DFT results

| Crystal | Symmetry | System | Theory | Remark | Result |
|---|---|---|---|---|---|
| ZnSnSSe | No. 123 | - | PET-MAD-S 1.6 (machine-learned potential) | without LO-TO splitting | maximum zone-center phonon frequency (no LO-TO splitting) 125 1/cm |
| ordered InP₀.₅As₀.₅ | No. 115 | +2.25% biaxial (001) strain at constant perpendicular cell length | WC | - | calculated E_gap 0.00 eV |